formula & case & theory & remark & result \\
\hline
the aqueous cleavage of the Si-O bond of SiF3-OSiH3 (a cluster model of SiO2) by HF & 2 further explicit waters, etchant at 1 mol/L, associative path & PBE0-D3(BJ)/SMD//B3LYP-D4 & this method missed its lab check & activation free energy at 25 °C (largest rise from the reactants or any earlier minimum) 53.2 kJ mol⁻¹; log10 of the reaction rate per bond in 1/s from the Eyring equation at 25 °C with 1 M etchant 3.5 \\
Hf–O bond cleavage in Hf(OH)F$_2$-OHf(OH)$_3$ (a cluster model of HfO$_2$) by HF in aqueous solution & 3 extra explicit H2O, [etchant] = 1 M, incoming ligand coordinates to the metal first & LC-ωPBE-D3(BJ)/SMD//B3LYP-D4 & this method missed its lab check; the metal has fewer neighbors than in many solids, so may react far more easily than its film; the metal may hold too few waters; ωB97M-V's barriers on metals are below measured ones; forms with a further bridge, which can be much lower, were left out & activation free energy at 25 °C (largest rise from the reactants or any earlier minimum) 65.1 kJ mol⁻¹; log10 of the reaction rate per bond in 1/s from the Eyring equation at 25 °C with 1 M etchant 1.4 \\
breaking of the Ga-O bond in a cluster model of Ga$_2$O$_3$, GaF$_2$(H$_2$O)-OGa(OH)$_2$(H$_2$O), by aqueous H$_2$O$_2$ along a pathway that preserves the latter's O-O bond & 3 extra explicit H2O, [etchant] = 1 M, incoming ligand coordinates to the metal first & ωB97M-V/C-PCM//B3LYP-D4 & this method missed its lab check; the metal has fewer neighbors than in many solids, so may react far more easily than its film; the metal may hold too few waters; ωB97M-V's barriers on metals are below measured ones; forms with a further bridge, which can be much lower, were left out & activation free energy at 25 °C (largest rise from the reactants or any earlier minimum) 42.2 kJ mol⁻¹; log10 of the reaction rate per bond in 1/s from the Eyring equation at 25 °C with 1 M etchant 5.4 \\
Zn-O bond cleavage in Zn(OH)(H$_2$O)$_2$-OSn(OH)$_3$ (a cluster model for In, Ga, Zn or Sn oxides such as IGZO or ITO) by HF$_2$⁻ in aqueous solution & extra explicit H2O: 3, etchant: 1 mol/L, path: alternative to lowest found, mechanism: metal binds incoming group first & LC-ωPBE-D3(BJ)/SMD//B3LYP-D4 & this method missed its lab check; the metal has fewer neighbors than in many solids, so may react far more easily than its film; the metal may hold too few waters; ωB97M-V's barriers on metals are below measured ones; forms with a further bridge, which can be much lower, were left out & activation free energy at 25 °C (largest rise from the reactants or any earlier minimum) 44.6 kJ mol⁻¹ \\
the aqueous cleavage of the B-O bond of B(OH)F-OSi(OH)3 (a cluster model of borosilicate glass) by HO2⁻ (keeping its O-O bond) & 3 further explicit waters, etchant at 1 mol/L, associative path & LC-ωPBE-D3(BJ)/SMD//B3LYP-D4 & this method missed its lab check & activation free energy at 25 °C (largest rise from the reactants or any earlier minimum) 85.5 kJ mol⁻¹; log10 of the reaction rate per bond in 1/s from the Eyring equation at 25 °C with 1 M etchant -2.2 \\
Si(OH)$_3$-CH$_2$F cluster (modelling a low-k film, as deposited or after a plasma) undergoing Si-C bond cleavage by HF in water & associative pathway, 3 additional explicit waters, etchant concentration 1 mol/L & ωB97M-V/SMD//B3LYP-D4 & this method missed its lab check & activation free energy at 25 °C (largest rise from the reactants or any earlier minimum) 147.7 kJ mol⁻¹; log10 of the reaction rate per bond in 1/s from the Eyring equation at 25 °C with 1 M etchant -13.1; log10 k$_{Eyring}$ (second order, per bond, k in L mol⁻¹ s⁻¹, dilute limit, 25 °C) -13.1 \\
F⁻-induced Si–Ge bond scission in the SiGe model cluster SiF$_3$-Ge(SiH$_3$)$_3$ in water & associative pathway, 3 additional explicit waters, etchant concentration 1 mol/L & PBE0-D3(BJ)/SMD//B3LYP-D4 & this method missed its lab check; rough, as its top isn't a saddle; ωB97M-V's barriers for Ge and SiGe are far above those from measured etch rates & activation free energy at 25 °C (largest rise from the reactants or any earlier minimum) 33.6 kJ mol⁻¹; log10 of the reaction rate per bond in 1/s from the Eyring equation at 25 °C with 1 M etchant 6.9 \\
aqueous oxidation of the Si-P bond of SiH2(OH)-PH2 (a cluster model of phosphorus-doped silicon) by H2O2 with HCl & 3 further explicit waters, etchant at 1 mol/L, its parts already together, a second alternative to the lowest path found, multistep oxidation & LC-ωPBE-D3(BJ)/SMD//B3LYP-D4 & this method missed its lab check & activation free energy at 25 °C (largest rise from the reactants or any earlier minimum) 120.0 kJ mol⁻¹ \\